Crystal & System & Theory & Remark & Result \\
\hline
an interstitial O2 molecule in amorphous In-Zn oxide (In:Zn = 1:2) & at a site beside a void where it rests at charge 0 as a triplet O2 molecule, with O bonded to Zn at 2.17 Å, Zn at 2.43 Å, and O bonded to no metal & DD-PBE0 & a learned potential made the glass; not checked against measurements, and a related check on crystals missed; one site in one model & trap depth E$_{c}$ − E$_{t}$ (0/2-) 0.82 eV; trap depth E$_{c}$ − E$_{t}$ (0/-) 1.27 eV; trap depth E$_{c}$ − E$_{t}$ (-/2-) 0.38 eV \\
oxygen vacancy containing two hydrogen atoms, low-density amorphous InGaZnO$_{4}$, 4.75 g/cc & average over sites & DFT-HSE06 & a learned potential made the glass; not checked against measurements; the RPA puts such levels lower in energy & trap depth E$_{c}$ − E$_{t}$ (2+/0) -0.17 eV; energy separation E$_{C}$ − E$_{T}$ for the +2/0 transition, each charge state having made any downhill hop -0.12 eV \\
N on O's site in amorphous In2O3 & at an O site originally bonded to In at 2.06 Å, In at 2.13 Å, In at 2.21 Å, In at 2.44 Å & HISS & a learned potential made the glass; not checked against measurements, and a related check on crystals missed; a single hole may be bound too weakly; one site in one model & trap depth E$_{c}$ − E$_{t}$ (+/0) 0.46 eV; trap depth E$_{c}$ − E$_{t}$ (0/-) 1.02 eV; trap level E$_{t}$ − E$_{v}$ (+/0) 2.37 eV; trap level E$_{t}$ − E$_{v}$ (0/-) 1.81 eV \\
H interstitial in amorphous In-Ga-Zn-O (In:Ga:Zn = 5:1:6) & 162-atom model no. 4 & HISS & a learned potential made the glass; not checked against measurements & (+1/-1) transition level below the conduction band minimum (most stable site for each charge state, hydride only for charge -1) -0.68 eV; E$_{CBM}$ − ε(+1/-1), each charge state in its own ground-state site -0.44 eV \\
O interstitial in amorphous In-Zn-O (In:Zn = 1:5) & at a site where it rests at charge 0 as a peroxide ion, with O bonded to In at 2.19 Å, Zn at 2.32 Å, and O bonded to Zn at 1.99 Å, Zn at 2.02 Å, In at 2.34 Å & DD-PBE0 & a learned potential made the glass; not checked against measurements, and a related check on crystals missed; a single hole may be bound too weakly; one site in one model & trap depth E$_{c}$ − E$_{t}$ (-/2-) 1.40 eV; trap level E$_{t}$ − E$_{v}$ (-/2-) 1.35 eV \\
N on O's site in amorphous In-Ga oxide (In:Ga = 1:1) & at an O site originally bonded to Ga at 1.84 Å, Ga at 1.84 Å, In at 2.18 Å & DFT-HSE06 & a learned potential made the glass; not checked against measurements, and a related check on crystals missed; a single hole may be bound too weakly; one site in one model; includes a lasting rearrangement of the glass & trap depth E$_{c}$ − E$_{t}$ (+/0) 0.34 eV; trap level E$_{t}$ − E$_{v}$ (+/0) 2.47 eV \\
an O vacancy in amorphous In-Ga-Zn oxide (In:Ga:Zn = 2:1:2) & 161-atom sample no. 5 & DD-PBE0 & a learned potential made the glass; not checked against measurements; corrected for the glass's own relaxation & E$_{CBM}$ − ε(+2/0), each charge state in its own ground-state site 0.03 eV \\
O interstitial in amorphous In-Ga-O (In:Ga = 1:2) & site optimized at q = 0 to a peroxide unit, with Ga neighbors 1.90 and 2.05 Å from one O and 1.97 and 2.01 Å from the other & HSE06 (relaxed in HSE06) & a learned potential made the glass; not checked against measurements, and a related check on crystals missed; one site in one model; includes a lasting rearrangement of the glass & trap depth E$_{c}$ − E$_{t}$ (0/-) 0.92 eV; trap level E$_{t}$ − E$_{v}$ (0/2-) 1.69 eV; trap level E$_{t}$ − E$_{v}$ (0/-) 2.17 eV \\
O-site N in amorphous In-Zn mixed oxide ([In]:[Zn] = 1:1) & originally four-coordinate O site, 1.96 Å to Zn, 2.09 Å to In, 2.14 Å to In, 2.22 Å to Zn & HSE06 (relaxed in HSE06) & a learned potential made the glass; not checked against measurements, and a related check on crystals missed; the RPA puts such levels lower in energy; one site in one model; includes a lasting rearrangement of the glass & trap depth E$_{c}$ − E$_{t}$ (+/-) 0.28 eV \\
O interstitial in amorphous In-Ga-Zn-O (In:Ga:Zn = 1:2:1) & at a site where it rests at charge 0 as a peroxide ion, with O bonded to Zn at 2.00 Å, Zn at 2.03 Å, Zn at 2.14 Å, and O bonded to Ga at 2.03 Å & DFT-r2SCAN & a learned potential made the glass; not checked against measurements, and a related check on crystals missed; the RPA puts such levels lower in energy; one site in one model & trap depth E$_{c}$ − E$_{t}$ (0/2-) 0.83 eV \\
F on O's site in amorphous Ga-Zn oxide (Ga:Zn = 2:1) & at an O site originally bonded to Ga at 1.87 Å, Ga at 1.90 Å, Ga at 1.94 Å & HISS & a learned potential made the glass; not checked against measurements; one site in one model & trap depth E$_{c}$ − E$_{t}$ (+/-) 0.48 eV \\
single O$_{2}$ molecule in an interstitial position in amorphous 1:5 Ga-Zn oxide & site next to a void, relaxing at q = 0 to triplet O$_{2}$ with one O–Zn bond of 2.38 Å and no metal bond on the other O & HISS & a learned potential made the glass; not checked against measurements, and a related check on crystals missed; one site in one model; includes a lasting rearrangement of the glass & trap depth E$_{c}$ − E$_{t}$ (0/2-) 1.39 eV; trap depth E$_{c}$ − E$_{t}$ (-/2-) 1.10 eV \\
Cl on O's site in amorphous In-Ga oxide (In:Ga = 1:5) & at an O site originally bonded to Ga at 1.91 Å, Ga at 2.06 Å, Ga at 2.07 Å, In at 2.33 Å & DD-PBE0 & a learned potential made the glass; not checked against measurements; one site in one model; includes a lasting rearrangement of the glass & trap depth E$_{c}$ − E$_{t}$ (+/-) -0.28 eV \\
free-standing monolayer h-BN hosting O at one B site beside one missing N atom & - & rev-vdW-DF2 & the same atoms are lower as another defect; the conduction band edge is a weakly bound state; such values missed their lab check & trap depth E$_{c}$ − E$_{t}$ (+/0) 4.72 eV; trap depth E$_{c}$ − E$_{t}$ (0/-) 0.33 eV \\
self-trapped holes (a peroxide at charge +2) in amorphous In-Zn oxide (In:Zn = 2:1) & on atoms within a few Å of an O site at the top of the valence band, originally bonded to Zn at 1.90 Å, Zn at 1.91 Å, Zn at 1.98 Å, Zn at 2.11 Å & HSE06 (relaxed in HSE06) & a learned potential made the glass; not checked against measurements, and a related check on crystals missed; one site in one model & trap depth E$_{c}$ − E$_{t}$ (2+/0) 1.32 eV; trap depth E$_{c}$ − E$_{t}$ (2+/+) 0.66 eV; trap depth E$_{c}$ − E$_{t}$ (+/0) 1.99 eV; trap level E$_{t}$ − E$_{v}$ (2+/0) 0.73 eV; trap level E$_{t}$ − E$_{v}$ (2+/+) 1.39 eV; trap level E$_{t}$ − E$_{v}$ (+/0) 0.06 eV \\
an O vacancy in amorphous In-Ga-Zn oxide (In:Ga:Zn = 1:3:2) & mean over 6 sites with 2 Ga + 1 Zn around the O site & DFT-HSE06 & a learned potential made the glass; not checked against measurements; the RPA puts such levels lower in energy & trap depth E$_{c}$ − E$_{t}$ (2+/0) 0.56 eV; +2/0 transition level below the conduction band, with both charges kept at one site 0.76 eV \\